[r²SCAN+rVV10] As2O3 (space group P21), temperature: 300 K: 50% thermal conductivity accumulation frequency = 52 1/cm, 90% thermal conductivity accumulation frequency = 566 1/cm
[r²SCAN+rVV10] antiperovskite Sr3SnO (space group Pm-3m) (remark: may be too low, without LO-TO splitting): ω_max = 361 1/cm
[DFT (r2SCAN)] FeAs4 (space group C2221): clamped-ion dielectric permittivity ε(∞) = 23.2, lattice contribution to the permittivity ε_latt = 7.72, refractive index n = 4.82, optical anisotropy Δn = 0.168, electronic zero-frequency reflectivity R(0) = 0.430, electronic polarizability = 18.4 Å³ per formula unit
[DFT (r2SCAN)] Sn4TeS3 (space group Pm) (remark: signs depend on the cell's orientation): second-order nonlinear coefficient d12 = 146 pm/V, second-order nonlinear coefficient d33 = 114 pm/V, second-order nonlinear coefficient d11 = 82.4 pm/V, second-order nonlinear coefficient d32 = -60.6 pm/V, second-order nonlinear coefficient d31 = -48.4 pm/V, second-order nonlinear coefficient d13 = -8.63 pm/V
[DFT (r2SCAN)] RbNaTiO3 (space group C2/c): E_f = -2.67 eV/atom
[DFT (r2SCAN)] Sr3Pt2O6 (space group C2/c), temperature: 600 K: lattice component of thermal conductivity (κl) = 2.5 W m-1 K-1, lattice thermal conductivity κl in the absence of isotopic disorder = 2.5 W m-1 K-1, lattice thermal conductivity of a polycrystal with 100 nm grains = 2.1 W m-1 K-1, lattice component of thermal diffusivity = 0.91 mm²/s, constant-volume volumetric heat capacity ρc_v = 2.71 MJ/(m³ K), heat-capacity-weighted relative anharmonic linewidth (% of phonon frequency) = 3.3
[r²SCAN+U] NiMn2O6 (space group P-31m): Ni root mean square displacement (1D RMSD) at 298 K = 0.063 Å, Mn root mean square displacement (1D RMSD) at 298 K = 0.061 Å, O root mean square displacement (1D RMSD) at 298 K = 0.075 Å
[DFT (r2SCAN)] HfRuTe (space group F-43m): mass-specific isochoric heat capacity at 298 K = 0.175 J/g·K